DFT results

* cubic Bi1 Ca1 Pt1 (F-43m): r2SCAN+rVV10 volume 25.3 Å³/atom
* cubic ruthenium carbide (F-43m): PBEsol, Reuss's bound at 300 K Reuss bulk modulus at 300 K by PBEsol 277 GPa
* tetragonal Ag1 Al2 Au1 Se4 (I-4): r²SCAN energy of formation -0.65 eV/atom
* cubic C1 Cd1 Th3 (Pm-3m): r²SCAN width of the hyperbolic range of photon energy 0.00 eV, chroma C* 1, lightness L* 83, redness a* -1, yellowness b* 0.00, least plasma energy over polarisations 4.38 eV